Simulation summary

We ran r²SCAN on amorphous InGaZnO4 with one O atom replaced by Cl (at an O site with original bond lengths of 1.83 and 1.85 Å (Ga–O) and 1.96 Å (Zn–O)) (remark: a learned potential made the glass; not checked against measurements; one site in one model) and found that its Fermi level, counted upwards from the conduction band minimum, at which the ion takes two electrons and parts into a neutral O vacancy and a distant ion (charge +1) is 0.77 eV.